| crystal | symmetry | method | remark | energy of mixing from InAlO3 and InGaO3 in the R32 structure [meV/atom] |
|---|---|---|---|---|
| In2AlGaO6 | R3 | PBE0 | doubtful: it includes the strain energy of another functional's geometry | -1.331 |